Computed values

Ti$_{2}$PdZn [P4mm], Cu incorporated on the Zn sublattice ($\mathrm{Cu_{Zn}}$), 1/8 substitution; GGA-PBE; cell length a: 3.190 Å; unit-cell parameter c: 6.147 Å; average distance from the impurity site to the 14 nearest atoms: 2.882 Å; ΔV/V (per-atom volumes): -0.476 %
LiIn(110) surface [Pm-3m], thickness t = 9.4 Å; DFT-LDA (remark: doubtful: it includes the strain energy of another functional's geometry); γ$_{surf}$: 0.60 J m⁻²
Hf2ZrW3N6 [P-6]; LAK; near-Fermi-level density of states (DOS, window half-width ≈ 0.4 eV): 0.095 states/eV per atom
zinc-blende CdS [F-43m], (110) surface, 8.2 Å film; GGA-PBEsol; γ$_{surf}$: 0.42 J m⁻²
ordered PbS$_{0.5}$Se$_{0.5}$(110) surface [P4/mmm], thickness t = 6.0 Å; GGA-PBE; electron affinity χ: 2.83 eV
VReSeS$_{3}$, ultrathin sheet; GGA-PBE; E$_{form}$: -0.74 eV per atom
4H-stannic sulfide, ultrathin sheet, 2-layer; DFT-LDA; E$_{vac}$ − E$_{VBM}$: 7.11 eV; vs experiment: SnS2 (P-3m1): ionisation energy 6.44 eV (single crystal, 300 K, slight surface contamination, possible band bending, XPS)
monoclinic copper germanium sulphide; r2SCAN meta-GGA; minimum interatomic distance: 2.209 Å
CuAsS, (001)-oriented film, ~11 Å thick, outermost As replaced by Bi; HSE06 hybrid DFT; calculated electronic band gap: 0.00 eV
NaLiSiH$_{6}$(110) surface [F-43m], thickness t = 7.5 Å; r2SCAN meta-GGA; E$_{vac}$ − E$_{VBM}$: 4.82 eV
Pt2SSe3 [C2/m], sheet, 2 layers; PBE+D3(BJ); cleaving energy: 0.68 J m⁻²
MoSTe [R3m], ultrathin sheet, 1 ML; PET-OMat-S+D3(BJ) (machine-learned potential); E$_{form}$: -0.48 eV per atom